DFT results

Compound  Space group  Functional  Result
Zn2Li4F9  #165  r²SCAN  Bader partial charge averaged over Li sites 0.92 e; Bader partial charge averaged over Zn sites 1.61 e; Bader partial charge averaged over F sites -0.77 e
BaTa2Se6  P-31m  r²SCAN+rVV10  Bader partial charge averaged over Ba sites 1.54 e; Bader partial charge averaged over Ta sites 2.01 e; Bader partial charge averaged over Se sites -0.93 e
In2ScCa  #225  r²SCAN  unscreened intraband plasma energy 4.71 eV; energy of the lowest plasmon mode 11.90 eV; α_s (opaque sample) 43 %; fraction of daylight transmitted by a 10-nm-thick film 19 %; mean interband ε″ (800–2500 nm) 20
Ba6H8S  R-3  r²SCAN  formation enthalpy -0.80 eV per atom